Computed values

Formula & Space group & Theory & Mean ε2 over 800–2500 nm (interband only, no Drude term) \\
\hline
Ca2Au3GaGe4 & P-4m2 & r²SCAN & 26 \\